unsupported 6-cation-layer Hf$_{0.5}$Zr$_{0.5}$O$_2$ (001) slab cleaved from the antipolar Pbca phase, indexed on a 10.0 × 5.2 × 5.1 Å cell, Hf and Zr in alternate planes, with 2 HF taken up on each face per 53 Å² cell | r2SCAN+rVV10 (remark: not checked against measurements; the bare film is only metastable; sensitive to the arrangement of H) | change in ionisation energy from the bare film (from the bulk band edge, mean of both faces): -0.03 eV